the gas-phase silylation Ru(Me-amd)2(CO)2 + SiH2Cl2 → Ru(Me-amd)(SiHCl2)(CO)2 + HMe-amd (HMe-amd: N,N'-dimethylacetamidine, Me-amd: N,N'-dimethylacetamidinate) was studied in transition-state theory with Eckart tunneling on PW6B95-D3(BJ)//ωB97X-D3(BJ) (remark: not checked against measurements; part of the path wasn't followed, so the barrier may be higher), where its log10 of the high-pressure-limit rate constant (cm³ molecule⁻¹ s⁻¹) at 100 °C equals -23.9, its log10 of the high-pressure-limit rate constant (cm³ molecule⁻¹ s⁻¹) at 200 °C equals -22.4, its log10 of the high-pressure-limit rate constant (cm³ molecule⁻¹ s⁻¹) at 300 °C equals -21.3 and its log10 of the high-pressure-limit rate constant (cm³ molecule⁻¹ s⁻¹) at 400 °C equals -20.5.
Within HSE06 on r2SCAN+rVV10 geometries, HfO2 + 6.25 at.% Sc (cation basis), orthorhombic Pbca, antipolar, with 1.56% of O sites empty to balance the dopant charge (epitaxially strained to the (111) plane of the polar phase at -1% biaxial strain, in its own lowest-energy orientation, single Hf30Sc2O63 SQS) (remark: not checked against measurements) is found to have a calculated band gap (counting any defect levels) of 5.16 eV.
Within HSE06-D3(BJ)//r2SCAN+rVV10, the reaction Sn* + 4 F* + NH3(g) → Sn vacancy + SnF3(NH2)(g) + HF(g) at a top Sn atom (originally bonded to 6 F) on SnF4(001) (1.65 nm² cell) (remark: r2SCAN+rVV10 missed its lab check on which materials etch) is found to have an overall reaction energy per atom removed of 4.27 eV.
Within HSE06 ΔSCF on r2SCAN+rVV10 geometries, a Cl atom (in ClH2Si; bonded to Si) of reacted SiH2Cl2 (split into ClH2Si (on O) and Cl (on Al)) on Al2O3(1-102) (α phase, hydroxylated, terminal OH: 4.1 nm⁻², bridging OH: 4.1 nm⁻²) (adsorbate coverage of 0.82 per nm²) (remark: not checked against measurements; other products may be lower) is found to have an E_B(Cl 2p3/2) − E_B(Cl 2p3/2, Cl bonded to Si in SiH2Cl2 gas) of -0.47 eV.
Within r2SCAN meta-GGA, the Mn-Be pair (Mn_Ga–Be_i) in wurtzite gallium mononitride (charge +2, Cs symmetry, atom: the defect's Be, with 3 N and 5 Ga as neighbours) is found to have an Einstein frequency along the stiffest axis (all other atoms fixed) of 779 cm-1, a single-atom vibrational frequency along the axis of intermediate stiffness with all other atoms frozen of 718 cm-1 and a lowest vibrational wavenumber from the single-atom partial Hessian (all other atoms frozen) of 504 cm-1.
layered hexagonal (held flat) Al0.75Sc0.25N with C on 2.08% of the anion sites and O on 2.08% of the anion sites (stress-free, Al36Sc12CN46O SQS supercell, one configuration) was studied in HSE06 on r2SCAN+rVV10 geometries (remark: this method missed its lab check), where its calculated band gap (counting any defect levels) equals 2.74 eV.
The Ti-H pair (Ti_Hf–H_i) in monoclinic hafnium(IV) oxide (P2_1/c) (total spin moment of 0 μB in the +1 charge state and 1 μB in the 0 charge state, with a metastable structure in the +1 charge state) was studied in HISS (remark: the host also self-traps holes; such values missed their lab check), where its vertical emission energy for radiative hole capture at charge state 0 equals 2.33 eV and its vertical valence-band-to-defect transition energy, initial charge +1 equals 4.61 eV.
An In atom (neighbours O at 2.12, 2.14, 2.15, 2.18, 2.30 and 2.33 Å; nearest metal Zn at 2.93 Å; 3.96 Å from the defect) at an O vacancy (charge +2; the missing O was bonded to 4 In; nearest metals In at 2.1 Å, In at 2.2 Å, In at 2.5 Å, In at 2.7 Å and In at 3.0 Å) in amorphous In-Ga-Zn oxide (In:Ga:Zn = 10:1:1) was studied in LAK on r2SCAN geometries (remark: such values missed their lab check, which had only other elements; a learned potential made the glass; includes a lasting rearrangement of the glass; the sign means little, as η is near 1), where its ¹¹⁵In quadrupolar coupling constant C_Q equals -61 MHz and its EFG asymmetry parameter η equals 0.95.
a Si dangling bond backed by two O and one Ge near the interface of SiO2 on the (001) face of Ge (1.1 Å into the amorphous SiO2 from interface 2, total charge 0, reaction: Si• + NH3 → Si-NH2 + H) was studied in r2SCAN+rVV10 (remark: one path at one site in one model; the bonds that change differ from those named; the released atom ends up bonded, not free; not checked against measurements), where its E_TS relative to neutral DB + NH3(g) equals -0.18 eV.
a single Bi adatom on bare CoSi2(111), ending in a Si-Co-Si trilayer was studied in transition-state theory on RPBE with r2SCAN+rVV10's prefactor (remark: the same calculation in r2SCAN+rVV10 missed its lab check on barriers), where its Γ_hop per path in the easiest direction at 25 °C equals 13 s⁻¹, its Γ_hop per path in the easiest direction at 100 °C equals 2200 s⁻¹, its Γ_hop per path in the easiest direction at 250 °C equals 760000 s⁻¹ and its Γ_hop per path in the easiest direction at 400 °C equals 1.9e+07 s⁻¹.
The C-O pair (C_Si–O_C) in 4H-carborundum (4H polytype, charge +1, spin 1/2, on the hexagonal site of C and the quasi-cubic site of Si, about Cs symmetry, nucleus: C with 4 Si at 1.88 to 1.90 Å, 4.42 Å from the atom with the most spin) was studied in HSE06 hybrid DFT, where its A_iso(¹³C) equals 17.5 MHz, its dipolar part of the ¹³C hyperfine interaction, (A∥ − A_iso)/2 equals 1.73 MHz, its net unpaired spin inside the atomic Voronoi polyhedron equals 0.017 electrons, its l = 0 projected spin population in the atom's PAW sphere equals 0.003 electrons and its atomic p spin population ρ_p (PAW sphere) equals 0.009 electrons.
pyridine adsorbed on fluorinated hexagonal La2O3(0001), with 15.0 F per nm² (coverage 0.83 per nm², intact) was studied in HSE06-D3//r2SCAN+rVV10 (remark: not checked against measurements; one of several forms of this termination; the surface is metastable, as it has a lower form), where its adsorption energy, negative when adsorption is favourable equals -1.11 eV.